First-principles data

| crystal | space group | case | method | remark | result |
|---|---|---|---|---|---|
| amorphous HfO2 on amorphous In3GaZn2O8 | - | Hf atom (bonded to 5 O at 1.90 to 2.10 Å; 4.5 Å from the defect's centre; 1.6 Å into the amorphous HfO2 from the interface) at an O vacancy with added H (charge +3; 0.3 Å into the amorphous HfO2 from the interface) in a stack | HSE06 ΔSCF | atoms' shifts narrowly missed their lab check; one small model of the interface; includes a wider rearrangement of the stack; atoms move off their sites; the passivant doesn't stay bonded at the defect; the frozen core made Hf's shifts 21% too large in test molecules | E_B − ⟨E_B⟩ for Hf 4f (average taken inside the amorphous HfO2 without the defect) 0.51 eV |
| beta-Si3N4 | P63/m | Mg on Si's site next to P on Si's site, charge -1, C1 symmetry, atom: the defect's P, with 4 N as neighbours | r2SCAN | further local modes may be missing | ω_E (stiffest axis, all other atoms clamped) 733 cm^-1; middle principal Einstein frequency of the atom with the rest of the lattice held fixed 615 cm^-1; Einstein wavenumber along the softest principal axis (all other atoms fixed) 579 cm^-1 |
| amorphous InGaZnO4 | - | O atom (bonded to 1 Ga and 2 Zn; 2.89 Å from the defect) at an O vacancy (charge 0; the missing O was bonded to 1 In and 3 Zn; nearest metals Zn at 1.6 Å, Zn at 1.8 Å, In at 1.9 Å, Zn at 2.5 Å and Ga at 3.3 Å) | LAK on r2SCAN geometries | such values missed their lab check; a learned potential made the glass | ¹⁷O NMR quadrupolar coupling parameter C_Q 5.12 MHz |
| Ru–CH3C(CH)C(CH2)CH3 bond cleavage in Ru(CH3C(CH)C(CH2)CH3)(CO)3*, yielding Ru(CO)3* and CH3C(CH)C(CH2)CH3*, on Ru(0001) | - | - | harmonic transition-state theory on optB88-vdW//rev-vdW-DF2 | the same calculation in rev-vdW-DF2 missed its lab check on barriers | log10 k_f(200 °C) in s⁻¹ 12.7; log10 k_f(300 °C) in s⁻¹ 12.7; log10 k_f(400 °C) in s⁻¹ 12.7; log10 k_b (s⁻¹ per site, unit coverages) at 300 °C 8.8 |
| the reaction SiH3Br* → SiH3* + Br* on Mo(111) | - | - | rev-vdW-DF2 | this method missed its lab check; it probably has a faster way to split; no saddle was found on the path | activation energy along the proposed path, from the adsorbed reactant 0.00 eV; top of the proposed energy profile, with the gas-phase reactant as the zero of energy -2.07 eV |
| methylated amorphous SiO2 model of SiOCH (2.8 × 10¹⁴ Si-CH3/cm², 1.4 × 10¹⁴ OH/cm²) following chemisorption by O-H* + MoO2Br2 → O-MoO2Br* + HBr | - | reaction MoO2Br* + H2 → MoHO2* + HBr, slab cell with a surface area of 1.45 nm² | ωB97M-V//r2SCAN+rVV10 | not checked against measurements; one patch of a glass that a learned potential made; the slab may have a lower form | energy barrier with respect to the adsorbed state 1.58 eV; transition-state energy relative to the separated reactants 1.51 eV; final-state energy with products adsorbed, relative to reactants at infinite separation 0.96 eV; ΔE, separated reactants → separated products 1.30 eV; energy required to desorb the gaseous product 0.33 eV |
| β-ZrF4(100) | - | ligand transfer F* + SiCl4 → Cl* + SiFCl3, which hands Cl to a top Zr atom (originally bonded to 6 F), 1.54 nm² cell | r2SCAN+rVV10 | the product has a lower form | length of the newly formed Cl-Zr bond in the product 2.34 Å |
| aqueous [Fe(C2H4O7P2)(H2O)4]²⁻ | - | octahedral, quintet, ligand bound by 2 phosphoryl O, protonated at alcohol O; ligand, in any protonation state: 1-hydroxyethane-1,1-diphosphonate | B3LYP-D4/C-PCM with no outer waters | - | d(O–H) of the most positively charged hydrogen 0.971 Å; zero-point vibrational energy (ZPVE) 477.8 kJ mol⁻¹; CN(Fe) 6 |